formula, space group, case, theory, result, experimental value
monoclinic AuCu2Sn3, "Cm, No. 8", "biaxial ε∥ = +0.75%, (001) plane", PBE, calculated band gap 0.00 eV, -
monoclinic ZrTiTa2Ir4Si4, "Pm, No. 6", "biaxial ε∥ = -2%, (001) plane", PBE, calculated band gap 0.00 eV, -
TeF4, P212121, -, GLLB-SC, calculated band gap 6.05 eV, -
hexagonal Ca3Ag3P2As, "P-6, No. 174", -, r2SCAN+D3(BJ), volume 19.9 Å³ per atom, -
Ni2HfTiO6, R3, +1.6% biaxial strain in the (0001) plane, PBEsol+U, total magnetic moment per atom 0.40 μB per atom, -
ZrSi5N8, I-4, +1.5% biaxial strain in the (001) plane, PET-OMAD-S (machine-learned potential), strain energy per atom 3.899 meV/atom; mean biaxial stress (tension positive) 4.017 GPa, -
Sn4CSi3, Pmm2, -, PBE, volume 24.6 Å³ per atom, -
ceria (CeO2), -, "biaxial ε∥ = +1%, (111) plane", PBEsol, static k value 30.0, "unstrained CeO2 (cubic, Fm-3m): static permittivity = 26"